Computed values

At the r²SCAN level, Mg on Hf's site next to a vacancy of O in monoclinic HfO2 (space group P21/c) (charge 0, on the O site with 3 Hf at 2.04 to 2.14 Å) (remark: such values missed their lab check) shows an initial-state chemical shift of the oxygen 1s binding energy for one atom 2.0 Å from the centre of the defect, referenced to the perfect lattice of -0.16 eV, an initial-state chemical shift of the oxygen 1s binding energy for one atom 2.1 Å from the centre of the defect, referenced to the perfect lattice of -0.58 eV, an initial-state chemical shift of the oxygen 1s binding energy for one atom 2.3 Å from the centre of the defect, referenced to the perfect lattice of -0.46 eV, an initial-state chemical shift of the oxygen 1s binding energy for one atom 2.4 Å from the centre of the defect, referenced to the perfect lattice of -0.39 eV, an O 1s binding energy shift from the defect-free crystal in the initial-state approximation, for one atom 3.0 Å from the defect centre (lower value of 2 site types at this distance) of -0.51 eV and an initial-state chemical shift of the oxygen 1s binding energy, referenced to the perfect lattice, for the atom with the higher value of 2 distinct kinds lying 3.0 Å from the centre of the defect of 0.27 eV.